Computed values

- Sr2SnO4 (P4_2/ncm), -1% uniaxial strain parallel to [001]: HSE06 hybrid DFT length of lattice vector a 5.804 Å, length of lattice vector c 12.34 Å, calculated density 5.717 g/cm3, mean nearest-neighbor separation 2.149 Å, min. Sn–1NN distance 2.040 Å, longest Sn–neighbour distance in the first coordination sphere 2.080 Å
- Fe5GaSn2 (P4/mmm): OFR2 average DOS within approximately ±0.4 eV of the Fermi level 0.930 states/eV per atom, degree of spin polarisation around E_F -49.80 %, max. atomic spin moment m_s 2.695 μB